Computed values

Q: What does r2SCAN give for CaSrNb2O6 (Pmm2)?
A: The density of states within about 0.2 eV of the Fermi level is 0.264 states/eV per atom.

Task: estimate the PBE result for C15b MgCu₄Sn (under 16 GPa pressure) (remark: doubtful).
Answer: density of states within about 0.2 eV of the Fermi level 0.138 states/eV per atom

Task: estimate the PBEsol result for hexagonal TaN (P6₃/mmc, No. 194) (-1% biaxial strain parallel to (112̄0)).
Answer: density of states within about 0.2 eV of the Fermi level 0.167 states/eV per atom and mean Fermi velocity 4.328 10⁵ m/s

Q: What does PBEsol give for hexagonal CrFeB₄ (P6̄m2, No. 187) (+2% uniaxial strain parallel to [11̄00])?
A: The density of states within about 0.2 eV of the Fermi level is 0.476 states/eV per atom, the energy relative to the unstrained cell is 2.969 meV/atom and the uniaxial stress, positive in tension is 6.286 GPa.